{"formula": "the reaction Ru(CH2CHCH2)2(cod)* + O* → Ru(CH2CHCH2)(CH2CCH2)(cod)* + OH* on Ru(0001)", "case": "cod: 1,5-cyclooctadiene", "xc": "r2SCAN+rVV10//rev-vdW-DF2", "remark": "the same calculation in rev-vdW-DF2 missed its lab check", "barrier height from the separately adsorbed reactants [eV]": 1.46}
{"formula": "the reaction MoCl5* + AlH2* → MoCl4* + AlH2Cl* on Mo(110)", "xc": "RPBE//rev-vdW-DF2", "remark": "only an estimate, as no saddle converged", "barrier height from the separately adsorbed reactants [eV]": 0.41}